According to DSH, SrMg2CrN4 (Pmn21) has a calculated largest eigenvalue gap in the neighborhood of the Fermi level of 3.697 eV and a calculated E_LUMO − E_HOMO of 3.697 eV.